Relaxed structures from a DFT study of the 180° domain wall on (11-20) in wurtzite Al0.833Mg0.083Hf0.083N

They can include metastable forms and reference structures, such as a clean host or a free molecule. Learned potentials proposed many of the starting structures, and made any amorphous part.

The alloy with the wall at one place (Al100Hf10Mg10N120), relaxed in r2SCAN+rVV10:
240
Lattice="10.0131 0 0 0 10.9785 0 -0.0184 2.8076 23.846" pbc="T T T"
N 0.394 10.218 0.67
N 2.718 3.045 0.768
N 7.823 3.023 0.842
Mg 4.812 3.052 0.811
Al 9.774 3.1 0.791
Al 2.244 4.846 0.843
N 0.286 4.862 0.812
N 2.903 8.522 0.812
Al 9.812 8.469 0.825
Al 2.328 10.282 0.753
N 5.312 10.333 0.845
Al 7.217 10.359 0.814
Al 7.239 4.802 0.898
N 5.383 4.964 0.894
Al 4.785 8.526 0.872
N 7.846 8.597 1.005
Hf 9.934 0.325 2.329
N 7.867 0.361 2.285
Al 2.289 2.208 2.346
N 0.395 7.523 2.257
Al 2.26 7.573 2.347
N 2.709 0.309 2.352
Al 4.659 0.308 2.353
Al 7.208 2.173 2.39
N 0.368 2.289 2.4
N 2.839 5.757 2.417
Al 4.736 5.761 2.395
N 7.87 5.765 2.409
Al 9.781 5.765 2.38
N 5.339 7.589 2.392
N 5.357 2.013 2.501
Al 7.226 7.535 2.464
Al 4.748 3.025 3.949
N 5.359 4.816 3.922
Al 4.677 8.459 3.919
N 2.812 8.562 3.866
N 2.838 3.013 3.965
N 7.855 3.023 3.97
Al 9.765 3.104 4.009
Al 7.255 4.848 3.979
N 0.335 4.889 3.991
Al 2.254 4.852 3.996
N 7.759 8.433 4.005
Mg 9.853 8.424 4.004
Al 2.269 10.335 3.997
N 5.201 10.335 3.954
Hf 7.26 10.352 3.992
N 0.342 10.438 4.085
N 5.364 7.483 5.414
N 5.326 2.127 5.527
Al 4.743 5.664 5.5
Al 4.684 11.348 5.491
N 0.344 2.161 5.564
Al 2.248 2.157 5.561
Al 7.235 2.193 5.564
N 2.878 5.619 5.566
N 7.846 5.714 5.55
Al 9.758 5.76 5.602
Mg 2.205 7.545 5.572
Al 7.322 7.509 5.564
N 2.798 11.278 5.585
Al 9.806 11.338 5.632
N 0.2 7.522 5.725
N 7.891 11.36 5.658
N 5.385 4.825 7.019
N 5.429 10.435 6.979
Al 4.743 3.097 7.077
N 7.864 3.057 7.098
Al 9.755 3.059 7.134
Al 7.244 4.868 7.134
Hf 4.806 8.475 7.115
N 7.752 8.537 7.146
N 2.829 3.015 7.163
N 0.322 4.832 7.163
Al 2.241 4.866 7.158
Al 9.724 8.493 7.172
N 0.261 10.363 7.179
Al 2.159 10.367 7.159
Al 7.339 10.377 7.167
N 2.804 8.618 7.287
N 5.415 2.192 8.586
Al 7.294 2.191 8.646
N 0.278 2.106 8.695
Al 2.171 2.168 8.729
N 2.686 5.796 8.736
N 7.859 5.813 8.686
Al 9.774 5.795 8.715
N 2.735 11.302 8.739
Hf 4.79 11.305 8.724
Mg 4.763 5.725 8.768
N 0.287 7.64 8.77
Al 2.194 7.6 8.785
Al 7.287 7.6 8.76
N 7.776 11.281 8.771
Al 9.729 11.281 8.751
N 5.41 7.714 8.851
N 7.934 3.123 10.149
N 2.591 3.039 10.332
Mg 4.668 3.106 10.265
Al 9.841 3.09 10.26
N 0.265 4.907 10.322
Al 2.18 4.907 10.32
Al 7.251 4.939 10.282
N 7.869 8.511 10.304
Al 9.758 8.523 10.33
Al 2.195 10.338 10.329
Al 7.273 10.275 10.328
N 0.304 10.362 10.289
N 5.468 4.858 10.39
N 2.809 8.54 10.354
Al 4.725 8.508 10.398
N 5.367 10.316 10.418
Hf 7.384 2.13 11.824
N 5.365 1.953 11.866
N 0.174 2.129 11.935
Al 2.14 2.116 11.899
N 2.668 5.799 11.907
N 7.856 5.829 11.931
Al 9.759 5.81 11.904
Mg 4.723 5.861 11.891
N 0.317 7.617 11.898
Al 2.222 7.608 11.931
Al 7.22 7.628 11.856
N 5.376 7.774 11.948
N 7.894 11.145 11.877
Al 4.686 11.2 11.944
Al 9.792 11.21 11.897
N 2.79 11.282 11.869
Al 2.185 4.897 13.441
N 7.84 8.602 13.366
Al 9.788 8.556 13.411
N 0.334 10.277 13.356
N 2.73 3.069 13.472
Hf 4.8 3.067 13.483
Al 9.745 3.124 13.535
N 0.258 4.902 13.5
Al 7.237 4.937 13.468
N 2.834 8.537 13.483
Al 4.747 8.58 13.469
Al 2.215 10.346 13.461
N 5.334 10.369 13.484
Al 7.245 10.361 13.451
N 7.725 3.127 13.566
N 5.349 4.955 13.603
N 2.404 11.354 14.969
N 2.349 5.789 15.116
Al 2.922 7.586 15.129
N 4.967 7.633 15.12
N 9.836 7.624 15.13
Mg 0.343 11.318 15.114
Al 5.373 11.271 15.122
N 7.367 11.314 15.109
Al 2.815 2.098 15.177
Al 7.923 2.155 15.211
N 9.786 2.283 15.173
N 7.339 5.705 15.198
Al 0.42 5.819 15.166
Al 5.385 5.817 15.212
Hf 7.776 7.656 15.155
N 4.827 2.1 15.284
Mg 2.795 10.325 16.615
N 4.866 10.289 16.591
Al 0.402 3.103 16.7
N 2.296 3.096 16.698
Al 5.413 3.15 16.739
N 7.31 3.092 16.739
Al 2.892 4.909 16.713
N 4.798 4.907 16.719
N 9.841 4.92 16.734
N 2.277 8.372 16.662
Al 0.433 8.523 16.748
Al 5.361 8.521 16.745
Al 7.966 10.429 16.684
Al 7.95 4.868 16.756
N 7.303 8.647 16.882
N 9.834 10.315 16.86
N 4.775 7.56 18.187
Hf 5.194 11.362 18.247
N 7.296 11.431 18.167
Al 7.947 2.24 18.289
N 9.85 2.166 18.293
Al 2.848 2.259 18.309
N 4.761 2.376 18.319
Al 0.425 5.8 18.322
N 2.315 5.77 18.307
Al 5.384 5.818 18.3
N 7.318 5.797 18.288
Al 2.896 7.608 18.258
N 9.831 7.599 18.312
Al 0.521 11.332 18.284
Al 7.941 7.584 18.352
N 2.43 11.411 18.373
N 2.319 8.607 19.751
Hf 7.93 10.379 19.81
Al 0.416 3.098 19.863
N 2.306 3.092 19.889
N 7.324 3.099 19.862
Al 5.403 3.166 19.912
Al 2.906 4.913 19.905
N 4.829 4.942 19.881
Al 7.914 4.911 19.876
N 9.809 4.891 19.875
Mg 5.321 8.447 19.927
N 7.438 8.448 19.929
Al 0.467 8.508 19.871
Al 2.858 10.378 19.905
N 9.968 10.418 19.905
N 4.79 10.436 19.976
N 7.25 11.466 21.396
N 9.834 13.141 21.428
Al 2.916 13.166 21.443
N 4.812 13.158 21.439
Al 7.937 13.241 21.441
N 2.257 5.674 21.458
N 7.355 5.749 21.467
Al 0.422 5.78 21.475
Al 5.415 5.804 21.499
Al 7.956 7.53 21.489
Mg 2.882 7.613 21.498
N 9.875 7.62 21.475
Al 0.471 11.346 21.496
N 2.364 11.329 21.512
Al 5.326 11.374 21.467
N 4.888 7.538 21.619
Al 0.461 3.109 22.939
N 4.823 4.802 22.934
N 2.361 3.077 22.998
Al 5.377 3.093 22.995
N 7.324 3.065 23.015
Al 2.934 4.893 22.998
Al 7.89 4.867 23.04
N 9.808 4.856 23.044
N 7.375 8.42 23.038
Al 0.427 8.597 23.02
Al 2.965 10.376 23.041
N 9.762 10.396 22.973
Al 5.37 8.489 23.054
N 2.303 8.694 23.136
N 5.025 10.405 23.058
Hf 7.68 10.386 23.085
